zircon-type HfSiO4, La incorporated on the Hf sublattice next to La incorporated on the Hf sublattice (LaHf–LaHf), charge 0, spin 1, about C1 symmetry, nucleus: Si with 4 O at 1.59 to 1.65 Å, 1.65 Å from the atom with the most spin / DD-PBE0 on HSE06 geometries (remark: the defect's images may have set the spin's place) / N↑ − N↓ in the atom's Voronoi cell -0.009 electrons
C on Si's site with added H near the interface of pseudomorphic Si0.75Ge0.25 on Si(001), depth in Si = 3.4 Å, relative to interface 1 / HSE (remark: one site in one model; this method missed its lab check) / thermodynamic charge transition level ε(0/-1) referenced to the Si0.75Ge0.25 valence band maximum 0.80 eV
Ge(100)-(2×1), with one SH and one H on each dimer, and every SH on the same side of the row, recoil ejection of H from the surface, kick along the outward normal to the H atom, which has 1 H-S bond to the surface and is outermost, 1.28 nm² cell at 0 K, one trajectory after a recoil of 4.562 eV / r2SCAN molecular dynamics / H kinetic energy perpendicular to the surface at 1.86 fs 3.99 eV / H kinetic energy perpendicular to the surface at 3.95 fs 2.50 eV / H kinetic energy perpendicular to the surface at 6.58 fs 1.08 eV / H kinetic energy perpendicular to the surface at 11.15 fs 0.38 eV / H kinetic energy perpendicular to the surface at 18.01 fs 0.22 eV
(2×1) Si0.5Ge0.5(100) with one hydrogen atom chemisorbed on each atom of the surface dimers, etch step (*Ge)GeH3 + *Ge-H → *Ge + *Ge + GeH4(g) (GeH4 leaving, with a neighbour's H; once the site has reacted with 2 H2), 1.22 nm² supercell / transition-state theory on HSE06-D3(BJ)//r2SCAN+rVV10 (remark: r2SCAN+rVV10 missed its lab check on barriers; one random arrangement of the alloy) / log10(k/s⁻¹) for barrier crossing at 25 °C -14.7 / log10(k/s⁻¹) for barrier crossing at 250 °C -2.5 / log10(k/s⁻¹) for barrier crossing at 600 °C 4.1
hydroxylated m-HfO2(-111) with terminal and bridging OH coverages of 2.3 and 2.3 nm⁻², C atom (bonded to 2 H and 2 F) of intact adsorbed CH2F2, adsorption density 0.76 nm⁻² / r2SCAN ΔSCF on r2SCAN+rVV10 geometries (remark: not checked against measurements; less sure, as electrons probably drifted into a level that the hole pulls down) / C 1s BE shift relative to gas-phase CH2F2 (C bonded to 2 H and 2 F) -1.16 eV / screening part of the carbon 1s core-level shift measured from C with 2 H and 2 F bonded neighbours in CH2F2 vapour -1.52 eV
gaseous ZrCl4(py), name: tetrachloro(pyridine)zirconium / G0W0@ωB97X-D3(BJ)//ωB97X-D3(BJ) (remark: not checked against measurements) / binding energy of occupied level 19, counted from the highest, with levels of like energy grouped 21.6 eV / binding energy of occupied level 20, counted from the highest, with levels of like energy grouped 23.8 eV / binding energy of occupied level 21, counted from the highest, with levels of like energy grouped 24.0 eV / binding energy of occupied level 22, counted from the highest, with levels of like energy grouped 24.3 eV / binding energy of occupied level 23, counted from the highest, with levels of like energy grouped 25.3 eV / binding energy of occupied level 24, counted from the highest, with levels of like energy grouped 26.3 eV
freestanding ZrO2 membrane with (001) faces and 6 cation layers, derived from the monoclinic P21/c polymorph, 2×1, bare, 1 Ge for Zr per cell (54 Å²), dopants in the topmost cation layer / r2SCAN+rVV10 (remark: this method missed its lab check; the doped film is only metastable with the dopants in the middle) / E_seg(Ge) vs. slab center, negative means segregation is favored -1.103 eV per Ge
the reaction MoO2(acac)2* → MoO2(CH3C(O)CC(CH3)O)(acac)* + H* on Mo(110) precovered with 9.1 NH per nm², 1.75 nm² cell, acac: acetylacetonate / optB88-vdW//rev-vdW-DF2 (remark: the same calculation in rev-vdW-DF2 missed its lab check on clean surfaces' barriers; the layer has a lower arrangement that the search missed; the layer rearranges into a higher form than its reference, and a lower one may exist; any barrier to entering the layer is left out) / transition-state energy referenced to the vapor-phase reactant -3.87 eV
amorphous GaZnO_x (Ga/Zn = 1/5), Zn atom (bonded to 4 O at 1.91 to 2.09 Å), pristine, quenched model 5 / LAK on r2SCAN geometries (remark: such values missed their lab check; a learned potential made the glass) / C_Q(⁶⁷Zn) -24.8 MHz
amorphous InZnO_x (In/Zn = 1/5), O atom (bonded to 4 Zn; 3.68 Å from the defect) at interstitial H (charge +1; as a hydroxyl; nearest metals Zn at 2.2 Å, Zn at 2.4 Å, Zn at 2.5 Å, Zn at 2.6 Å and Zn at 3.0 Å) / r²SCAN (remark: such values missed their lab check; a learned potential made the glass; includes a lasting rearrangement of the glass) / nuclear quadrupole coupling constant C_Q of ¹⁷O 4.19 MHz / EFG asymmetry parameter η 0.25
bare amorphous Al2O3, O atom (in C5H7O2; bonded to C, and to Al of the surface; one of 2 alike) of reacted acetylacetone (enol) (split into C5H7O2 (on Al) and H (on O)), coverage 0.90 per nm² / HSE06 ΔSCF on r2SCAN+rVV10 geometries (remark: not checked against measurements; one small patch, and a learned potential made the glass; other products may be lower) / O 1s binding energy minus that of O bonded to C in gaseous acetylacetone 1.05 eV
the aqueous equilibrium [Fe(H2O)6]³⁺ + C4H13N3 ⇌ [Fe(C4H14N3)(OH)(H2O)3]³⁺ + 2 H2O, ligand, in any protonation state: diethylenetriamine / ωB97M-V/SMD//B3LYP-D4 with 12 explicit outer waters (remark: this method missed its lab check; the method's mean absolute error on like measurements is 2.5 log units) / log10 K_assoc at T = 25 °C 15.4 / ΔG°_rxn(25 °C) -88.1 kJ/mol
Ruddlesden-Popper phase Ba4Hf3O10, (001) film at -2% biaxial strain, space group Cmce, the ideal Ruddlesden-Popper cell's axes a ≤ b, single domain at 0 K and fixed strain / DFT-LDA (remark: not checked against measurements) / average static dielectric constant 28.3 / out-of-plane static dielectric constant 27.0 / εa(0) 29.0 / static εr along b 29.0 / c-axis static κ 27.0
CuAu-I ordered InGaAs2 in #115, Be incorporated on the Ga sublattice next to Te incorporated on the As sublattice (BeGa–TeAs), ordered alloy, lowest-energy configuration for each charge state / DD-r2SCAN (remark: not checked against measurements) / lowest principal elastic dipole moment at charge 0 (positive sign: defect expands the lattice) -0.9 eV / intermediate principal elastic dipole component, charge 0 (sign convention: positive = expansive) 0.0 eV / largest eigenvalue of the defect force-dipole tensor at charge 0 (positive when the defect expands the lattice) 0.9 eV
rutile GeO2, Si incorporated on the Ge sublattice next to a vacancy on the O sublattice (SiGe–VO), charge +1, spin 1/2, about C2v symmetry, nucleus: O with 1 Si at 1.76 Å and 2 Ge at 1.91 to 1.98 Å, 3.37 Å from the atom with the most spin, mean of 4 alike / HSE (remark: this charge is never the stable one) / site-projected net spin of p character (PAW sphere) 0.006 electrons
a-InGaZnO (In:Ga:Zn = 2:3:1), O atom (bonded to 1 In and 2 Ga at 1.87 to 2.26 Å), pristine, quenched model 3 / LAK on r2SCAN geometries (remark: such values missed their lab check; a learned potential made the glass; the sign means little, as η is near 1) / nuclear quadrupole coupling constant C_Q of ¹⁷O -2.99 MHz
the reaction SiClN(CH3)2* → N(CH3)2* + SiCl* on Si/Ti-terminated Ti5Si3(0001) / r2SCAN+rVV10//rev-vdW-DF2 (remark: not checked against measurements; run without spin, with rev-vdW-DF2's change with spin added; the program warned about an electronic state) / energy change of the surface reaction, each species adsorbed on its own 0.25 eV
N vacancy close to the GaN(0001)/HfO2 interface, 1.5 Å deep in GaN from interface 1, the Ga-polar (0001) face of GaN in contact with HfO2, 4-fold Ga coordinated / HISS (remark: one site in one model; not converged with the cell's size; the same calculation in HSE06 missed its lab check) / effective Hubbard correlation energy U of the defect at charge -1 1.19 eV / effective Hubbard correlation energy U of the defect at charge -2 0.02 eV
4H-SiC, Nb incorporated on the Si sublattice (NbSi), 4H polytype, charge -1, spin 1, on the quasi-cubic site of Si, about C3v symmetry, nucleus: C with 3 Si at 1.85 Å and 1 Nb at 2.23 Å, 2.23 Å from the atom with the most spin / HSE / smallest-magnitude principal component of the carbon-13 HFC tensor -12.8 MHz / A(¹³C) principal value (second largest in magnitude) -12.8 MHz / ¹³C hyperfine principal value Azz (largest in magnitude) -13.1 MHz / core polarisation term of the ¹³C isotropic HFCC 0.80 MHz
post-reaction complex of the gas-phase protolysis TaHF4 + H2 → TaH2F3 + HF, singlet spin state / ωB97M-V//ωB97X-D3(BJ) (remark: not checked against measurements) / enthalpy at 298 K with respect to the infinitely separated reactants 144.0 kJ/mol
ZB GaAs, O incorporated on the As sublattice next to Sn incorporated on the Ga sublattice (OAs–SnGa), charge +1, spin 1/2, about C3v symmetry, nucleus: O with 3 Ga at 2.02 to 2.03 Å, part of the defect, 2.97 Å from the atom with the most spin / PBEsol on HSE06 geometries (remark: this charge is never the stable one) / isotropic ¹⁷O hyperfine constant A_iso -80.0 MHz / A_dip(¹⁷O) (A∥ = A_iso + 2A_dip) -8.91 MHz / ¹⁷O quadrupole coupling constant 5.99 MHz / N↑ − N↓ in the atom's Voronoi cell 0.092 electrons
clean RuO2(110) surface, ordered monolayer of the thiol C4H10S (R-SH → RS* + H*, R = butyl, H* on a surface anion), surface density 2.55 molecules per nm², 1 in each cell / optB88-vdW on rev-vdW-DF2 geometries (remark: this kind of calculation missed its lab check; r2SCAN+rVV10's magnetism here may be an artefact; such changes were mostly too negative; noisy by about 0.05 eV; without spin, though the layer may be magnetic) / change in work function after coating (Δφ) -0.92 eV
wurtzite GaN in #186, F incorporated on the N sublattice next to In incorporated on the Ga sublattice (FN–InGa), charge +1, spin 1/2, about Cs symmetry, nucleus: Ga with 3 N at 1.90 to 1.91 Å and 1 F at 2.10 Å, 3.33 Å from the atom with the most spin, mean of 2 alike / HSE (remark: this charge is never the stable one; the isotropic part lacks core polarization) / ⁶⁹Ga isotropic hyperfine coupling 43.1 MHz / ⁶⁹Ga anisotropic hyperfine parameter b (A∥ = a + 2b) 10.8 MHz
amorphous In-Ga-Zn oxide (In:Ga:Zn = 1:3:2), Ga atom (bonded to 4 O; 3.29 Å from the defect) at interstitial H (charge +1; as a hydroxyl; nearest metals Ga at 2.4 Å, In at 2.6 Å, Ga at 2.7 Å, Zn at 2.9 Å and Ga at 3.2 Å) / r²SCAN (remark: such values missed their lab check; a learned potential made the glass) / ⁷¹Ga quadrupole coupling C_Q (eQV_zz/h) 13.3 MHz / EFG asymmetry parameter η 0.55